Computed values

[r2SCAN] monoclinic YCuW2O8 (space group #13), Ti substituting for Y (Ti_Y), 1-in-4 replacement: unit-cell parameter a = 4.971 angstrom, length of lattice vector b = 5.837 angstrom, lattice parameter c = 10.78 angstrom, average distance from the dopant site to its 6 nearest neighbors = 2.080 angstrom, volume change per atom = -2.767 %
[GAM] NbPt3 (space group P21/m), Cd substituting for Nb (site 2 of 2), 1 in 8: average DOS within approximately ±0.4 eV of the Fermi level = 0.612 states/eV per atom